Simulation summary

* K2NiF4-type Sr$_{2}$MnO$_{4}$, start: r²SCAN: spin-polarised G0W0@r2SCAN (with PBEsol+U's spin-orbit coupling added) E$_{g}$ (r²SCAN+G₀W₀+SOC) 2.56 eV, splitting between majority- and minority-spin CBMs in r²SCAN-based G0W0 with spin-orbit interaction 0.00 eV, onset of unoccupied d states measured from the conduction band bottom (G0W0+SOC, r2SCAN starting point) 0.00 eV
* AgGaO2 [Pna21]: r2SCAN+rVV10 mass density 6.49 g cm⁻³, energy above the lowest-energy combination of other phases 110 meV atom⁻¹, atomization energy per atom 4.33 eV per atom